First-principles data

KHgPS₄ (space group I-4, #82); HSE06; calculated bandgap 3.19 eV